DFT results

- In₂GaAlS₆ (space group P6̄m2, No. 187): HSE06@PBE computed smallest direct gap 1.320 eV
- ZrTaS3Te (space group P3m1): DFT-LDA (remark: doubtful: it includes the strain energy of another functional's geometry) energy of formation -1.15 eV per atom
- Sb2S (space group Cmce), at 6 GPa: DFT (PBEsol) volume 22.2 Å³ per atom
- W4S3Se4Te (space group P3m1), at 0.5 GPa: DFT-LDA computed band gap 0.50 eV